Task: estimate the r²SCAN result for CuFNbO3 (100) [P-1] (outermost layer F, subsurface CuNbO2).
Answer: filled surface states above valence top 0.14 eV and tensile surface stress averaged over directions 1.1 N/m

Q: What does r²SCAN give for ordered Ga0.5Al0.5F3 (11-20) [R-3] (outermost layer a half layer of F, subsurface a half layer of F and F)?
A: The filled surface states above valence top is 2.05 eV and the tensile surface stress averaged over directions is -0.2 N/m.

Task: estimate the r²SCAN result for zinc metasilicate (100) [Ibam] (outermost layer a half layer of Zn, subsurface 2 O).
Answer: filled surface states above valence top 0.43 eV, empty surface states below conduction bottom 0.18 eV and tensile surface stress averaged over directions 1.4 N/m

Task: estimate the r²SCAN result for Ag5Ba2LaS6 (31-1) [C2/m] (outermost layer S, subsurface Ag).
Answer: filled surface states above valence top 0.10 eV and tensile surface stress averaged over directions 0.2 N/m